Simulation summary

With r²SCAN+rVV10, we obtain for the reaction HfCl4 → HfCl3* + Cl* at a full inhibitor layer of pivalic acid (bound by tBuCOOH → C5H9O2* + ½ H2; 3.4 per nm²) on bare Cu(111) surface (supercell area of 1.48 nm²) (remark: the inhibitors move aside, over an unknown barrier) a transition-state Bader charge of the reacting Hf atom of 2.44 e and a transition-state Bader charge of the reacting Cl atom of -0.58 e.

With DFT-HSE06, we obtain for interstitial H near the interface of SiO2 on Si(001) (model 2) (1.9 Å into the Si from interface 2, bonded to 2 Si at charge +1, bonded to 1 Si at charge -1) (remark: one site in one model; this method missed its lab check; includes rebonding) an E − E_v of Si for the vertical +1 → 0 transition of 0.95 eV, an energy gained by relaxing the defect in charge state 0 from the geometry of charge state +1 of 0.34 eV, an E − E_v of Si for the vertical 0 → +1 transition of 0.09 eV, an energy gained by relaxing the defect in charge state +1 from the geometry of charge state 0 of 0.52 eV and a ΔQ (+1/0) of 3.9 amu^½ Å.